Simulation summary

Within rev-vdW-DF2, H2 adsorbed on Mo/Si-terminated tetragonal MoSi2(110) (remark: this method missed its lab check) is found to have an adsorption energy, with more negative values meaning stronger binding of -0.61 eV.
Li2La2Si3 (Cmcm) (r2SCAN structure, axes a < c < b) was studied in HSE06, where its ⟨vF⟩ equals 5.13 ×10⁵ m/s.
The Sn vacancy in tetragonal rutile SnO₂ (-4 charge state, excluding phonon scattering by free carriers, isotropic average) was studied in r2SCAN + T-matrix and Boltzmann transport (remark: this method missed its lab check on dopants that give free carriers; the defect's scattering is probably a little low; the change in the bonds probably reaches beyond the atoms calculated; a lower structure may have been missed; this charge state may not be the stable one), where its lattice thermal conductivity at 300 K for a defect concentration of 1 × 10¹⁷ cm⁻³ equals 47.1 W m-1 K-1, its lattice component of the thermal conductivity at 300 K with 1 × 10¹⁸ defects per cm³ equals 46.5 W m-1 K-1, its phononic thermal conductivity at 300 K with 1 × 10¹⁹ defects per cubic centimetre equals 41.6 W m-1 K-1, its lattice thermal conductivity (LTC) with 1 × 10^20 defects/cm^3 at T = 300 K equals 24.3 W m-1 K-1 and its lattice thermal conductivity κL (300 K, 1e21 defects/cm³) equals 8.55 W m-1 K-1.
One CH4 molecule in hydrogenated amorphous silicon (a-Si:H) containing 10% hydrogen (H₁₂Si₁₀₈ supercell) (at one cell's bottleneck, in a ring of 16 Si atoms, centred 1.46 Å from the nearest atom of the undisturbed glass, closest contact H to H 1.82 Å, at the transition state) was studied in r2SCAN+rVV10 (remark: a learned potential made the glass), where its q_Bader(molecule) equals -0.05 e, its longest intramolecular bond length equals 1.088 angstrom, its greatest distance moved by any atom of the glass equals 0.92 angstrom and its energy cost of deforming the glass equals 1.13 eV.
The band of the antisymmetric N-H stretch of NH2 bonded to Ge (one mode per cell) at the reacting site after the step NH3(g) → NH2* + H* (at the two atoms of one dimer (bare Ge and bare Ge)) on Si(001)-(2×1) slab with the remaining surface sites passivated by hydrogen (A_cell = 2.4 nm²) was studied in PBEsol (remark: not checked against measurements; the product may have lower forms; rough, from few k-points), where its IR intensity per cell summed over both in-plane directions equals 48 km/mol.
Ti migration by the vacancy mechanism in MgO (Fm-3m) (path: the lowest for long-range travel, on Mg's site, paired with a vacancy of Mg, charge 0) was studied in r2SCAN (remark: not checked against measurements), where its barrier height for migration equals 3.13 eV, its activation volume for migration (positive when the barrier increases with pressure) equals 8.2 Å3, its minimum ∂Em/∂ε_biax over orientations, (001) plane, tensile strain positive equals -163 meV/%, its biaxial strain sensitivity of the activation energy for migration, (001) plane, tension positive, signed maximum over orientations equals -96 meV/%, its minimum strain derivative of the migration barrier over orientations, uniaxial stress along [110] (tensile strain positive) equals -164 meV/% and its max. dE_m/dε over orientations (uniaxial stress ∥ [110], tensile ε > 0) equals 9 meV/%.
the gas-phase reaction AlH2(iPr-amd) → AlH2(CH3) + CH3CH(CH3)NC(CH3)NCHCH3 (iPr-amd: N,N'-diisopropylacetamidinate) was studied in transition-state theory on PBE0-D3(BJ) with Lindemann falloff (remark: the same calculation in ωB97M-V missed its lab check on main-group rates; the saddle lies below the separated products; a bond opens before this saddle, over an unknown barrier), where its log10 of the upper-bound rate coefficient in s⁻¹ (300 °C, 100 Pa N₂ buffer gas) equals -7.4.
The 30-degree Shockley partial in cubic ZnTe (F4̄3m) (Burgers vector 1/6⟨112⟩, line along ⟨110⟩, glide plane (111), core structure: glide set, unreconstructed, dipole array with cores 20 Å apart) was studied in r2SCAN (remark: not checked against measurements), where its shortest Zn-Te bond length at the Zn core equals 2.56 angstrom and its largest Zn–Te bond distance at the Zn core equals 2.72 angstrom.
Within rev-vdW-DF2, the reaction Co(CH3CH(CH2)NC(CH3)NCH(CH3)CH3)(iPr-amd)* → Co(iPr-amd)* + CH3CH(CH2)NC(CH3)NCH(CH3)CH3* on Al/Co-terminated CoAl(110) (iPr-amd: N,N'-diisopropylacetamidinate) (remark: the program warned about an electronic state) is found to have a d(Co–N) at the transition state for the bond being cleaved of 2.42 angstrom, a magnitude of the TS imaginary frequency with the slab atoms held fixed of 110 cm⁻¹, a net Bader charge on the adsorbate in the activated complex of -2.24 e and a ΔE_ZPE‡ for the forward reaction of -0.03 eV.
a water molecule taken up intact or as two OH groups by an amorphous oxide of indium, gallium and zinc in the atomic ratio 3:1:1 (at a site beside a void where it rests at charge 0 as two hydroxyls, with O bonded to In at 2.15 Å, In at 2.18 Å, Zn at 2.24 Å, and O bonded to In at 2.12 Å, In at 2.29 Å, Fermi level at the conduction band minimum, against water vapour) was studied in DD-PBE0 (remark: a learned potential made the glass; not checked against measurements, and a related check on crystals missed; without dispersion; one site in one model), where its energy of formation for charge state 0 equals -1.17 eV.
Within LDA, h-BN-like Al₀.₈₃Sc₀.₁₇N with 33.3% Ga substitution on the cation sublattice, layers constrained to be planar (fully relaxed, single Al₂₄Ga₁₆Sc₈N₄₈ SQS) (remark: not checked against measurements) is found to have an energy relative to the wurtzite phase of 216.0 meV per formula unit.
The band of the rock of CH3 bonded to N (mixed with the antisymmetric N-C stretch of CH3 bonded to N; the 4th highest in wavenumber of 4 such; one mode per cell) at the reacting site before the step O-H* + O-SiMe2(NMe2)* → (O)2SiMe2* + HNMe2 (earlier: SiMe2(NMe2)2 binds at O-H and loses NMe2 as HNMe2) on a-SiO₂ with 4.1 surface OH sites per nm² (A_cell = 1.5 nm²) was studied in PBEsol (remark: such values missed their lab check in r2SCAN+rVV10; one small patch, and a learned potential made the glass), where its harmonic wavenumber equals 1030 cm⁻¹.
hexagonal SrHg₃ (P6₃/mmc) (structure optimized with r2SCAN) was studied in r2SCAN with spin–orbit coupling, where its G/A (ballistic) across (0001) equals 0.427 ×10¹⁵ S/m², its G/A (ballistic) across (101̄0) equals 0.398 ×10¹⁵ S/m², its G/A (ballistic) across (112̄0) equals 0.404 ×10¹⁵ S/m² and its G/A (ballistic) across (101̄1) equals 0.425 ×10¹⁵ S/m².
Within PBEsol, MoPt2-type WPt₂ (r2SCAN-relaxed structure, a < b < c) is found to have a ⟨vF⟩ of 6.42 ×10⁵ m/s.
Within r2SCAN+rVV10//rev-vdW-DF2, decomposition of surface-bound CCC to C2* and a carbon adatom on Si-terminated C54 TiSi₂ (111) (remark: not checked against measurements; the surface itself rearranges) is found to have a ΔE_rxn (species adsorbed separately) of 0.13 eV.
the reaction CH2OH* → HCHO* + H* on Co/Si-terminated CoSi(100) was studied in rev-vdW-DF2 (remark: this method missed its lab check), where its reaction barrier measured from the adsorbed reactant equals 0.60 eV.